r2SCAN gives PdPtV2 in Cmmm a reflectivity at 450 nm of 61 %, a reflectivity at 550 nm of 59 %, a reflectivity at 633 nm of 59 % and a reflectivity at 650 nm of 57 %.